Simulation summary

* PdAuBi6 [R-3]: r2SCAN+SOC density of electronic states g(E) within roughly 0.4 eV on either side of the Fermi level 0.520 states/eV per atom
* SnGe2 [I-4m2], Al substituting for Ge (next to 4 Sn), 1 in 20: HSE06 density of electronic states g(E) within roughly 0.4 eV on either side of the Fermi level 0.139 states/eV per atom
* Ta2Nb2Se3S3 [Pm]: WC density of electronic states g(E) within roughly 0.4 eV on either side of the Fermi level 0.456 states/eV per atom
* Ti4CoRu5Ir2Al4 [I4mm], far configuration: optB88-vdW density of electronic states g(E) within roughly 0.4 eV on either side of the Fermi level 0.299 states/eV per atom
* Ti5NbIr6 [Immm]: HSE06 density of electronic states g(E) within roughly 0.4 eV on either side of the Fermi level 0.416 states/eV per atom
* La4SnPbGe4 [P4/m]: HSE06 density of electronic states g(E) within roughly 0.4 eV on either side of the Fermi level 0.326 states/eV per atom
* delta′-Ti2N, substitutional Bi on the Ti site (Bi_Ti), site fraction 1/20: r2SCAN density of electronic states g(E) within roughly 0.4 eV on either side of the Fermi level 0.545 states/eV per atom
* SrLa2InN [P2/m], substitutional Ge on the In site (Ge_In), site fraction 1/6: r2SCAN density of electronic states g(E) within roughly 0.4 eV on either side of the Fermi level 0.425 states/eV per atom
* Cu11Sb3 [Pm], neutral Sb vacancy (V_Sb) (site 2 of 3), simulation box of 28 atoms: r2SCAN+SOC density of electronic states g(E) within roughly 0.4 eV on either side of the Fermi level 0.296 states/eV per atom
* CrCuAl [P4/nmm], neutral Cu vacancy, 24-atom cell: r2SCAN density of electronic states g(E) within roughly 0.4 eV on either side of the Fermi level 0.438 states/eV per atom
* LaMnIn5 [P4/mmm], neutral In vacancy (V_In) (11-fold site), simulation box of 28 atoms: LDA density of electronic states g(E) within roughly 0.4 eV on either side of the Fermi level 0.571 states/eV per atom, spin polarisation in the vicinity of the Fermi level -23.16 %, total magnetic moment per cell 13.02 μB, highest spin magnetic moment among all atomic sites 3.805 μB
* Zr3CuAl3Ge2 [P-62m]: HSE06 density of electronic states g(E) within roughly 0.4 eV on either side of the Fermi level 0.254 states/eV per atom
* LaCu3O4 [Pm-3n], substitutional Zn on the Cu site (Zn_Cu), site fraction 1/12: PBEsol density of electronic states g(E) within roughly 0.4 eV on either side of the Fermi level 0.376 states/eV per atom
* Sr3Sn5 [Cmcm], substitutional In on the Sn site (In_Sn) (11-fold site), site fraction 1/20: HSE06 density of electronic states g(E) within roughly 0.4 eV on either side of the Fermi level 0.357 states/eV per atom
* Ta2CuAl5 [P4/mmm], neutral Cu on the Ta site (Cu_Ta) (next to 8 Al and 4 Cu), simulation box of 32 atoms: r2SCAN density of electronic states g(E) within roughly 0.4 eV on either side of the Fermi level 0.367 states/eV per atom
* Cu3In [P6_3/mmc]: HSE06 density of electronic states g(E) within roughly 0.4 eV on either side of the Fermi level 0.238 states/eV per atom
* BaLa4FeCu4O13 [P4/m], neutral O vacancy (V_O) (next to 1 Cu and 1 Fe), simulation box of 46 atoms: PBEsol density of electronic states g(E) within roughly 0.4 eV on either side of the Fermi level 0.282 states/eV per atom, spin polarisation in the vicinity of the Fermi level -27.63 %, highest spin magnetic moment among all atomic sites 2.990 μB
* U4Re7Si6 [Im-3m]: r2SCAN density of electronic states g(E) within roughly 0.4 eV on either side of the Fermi level 0.790 states/eV per atom
* CaNi4O8 [R-3m], substitutional Si on the Ni site (Si_Ni) (site 2 of 2), site fraction 1/8: WC density of electronic states g(E) within roughly 0.4 eV on either side of the Fermi level 0.529 states/eV per atom, spin polarisation in the vicinity of the Fermi level 40.21 %, total magnetic moment per cell 3.772 μB, highest spin magnetic moment among all atomic sites 1.265 μB
* MgScCu2Ga2 [P-3m1], neutral Mg on the Cu site (Mg_Cu), simulation box of 36 atoms: N12 density of electronic states g(E) within roughly 0.4 eV on either side of the Fermi level 0.424 states/eV per atom
* Y2Co2Zn [P4/mbm], neutral Co on the Y site (Co_Y), simulation box of 30 atoms: r2SCAN density of electronic states g(E) within roughly 0.4 eV on either side of the Fermi level 0.774 states/eV per atom, spin polarisation in the vicinity of the Fermi level -35.41 %, total magnetic moment per cell 13.29 μB, highest spin magnetic moment among all atomic sites 1.986 μB
* Ca2AgGa6Sn [C222], substitutional Ti on the Ca site (Ti_Ca), site fraction 1/6: PBEsol density of electronic states g(E) within roughly 0.4 eV on either side of the Fermi level 0.367 states/eV per atom
* Hf6ZrCN6 [R3m], neutral N vacancy (V_N) (site 6 of 6), simulation box of 42 atoms: HSE06 density of electronic states g(E) within roughly 0.4 eV on either side of the Fermi level 0.244 states/eV per atom
* NbRuCoAg [Pmmm], substitutional Au on the Co site (Au_Co), site fraction 1/8: PBEsol density of electronic states g(E) within roughly 0.4 eV on either side of the Fermi level 0.674 states/eV per atom, spin polarisation in the vicinity of the Fermi level -36.89 %, total magnetic moment per cell 4.221 μB, highest spin magnetic moment among all atomic sites 0.895 μB